* hexagonal Fe3Sn: AM05 computed band gap 0.00 eV
* α-B [R-3m], +1.5% uniaxial strain along [11-20]: r2SCAN0 computed band gap 2.85 eV; vs observed: unstrained B (β-B, R-3m): band gap 1.5 eV
* SrPdO3 [C2/m, #12]: DFT (r2SCAN) density 5.920 g/cm³, mean distance to the nearest neighbour 2.108 Å, lattice constant a 9.674 Å, lattice constant b 5.434 Å, lattice constant c 5.335 Å, β of the conventional cell 104.4 °
* K4Na2PAs [P-6m2, #187]: HISS lowest optical phonon at the zone centre (negative if imaginary) 62.17 cm⁻¹
* Hf4N3 [I4/mmm, #139], constrained to the Nb4N3 lattice: MS2 computed band gap 0.00 eV
* SnMoTe4 [Pmmn, #59]: SCAN+rVV10 density of states within about 0.4 eV of the Fermi level 0.559 states/eV per atom
* FeIrSi8 [Cmmm]: DFT (r2SCAN) bulk modulus 150 GPa
* Ga4AlInAs2Sb4 [C2]: DFT (PBEsol) volume 27.5 Å³/atom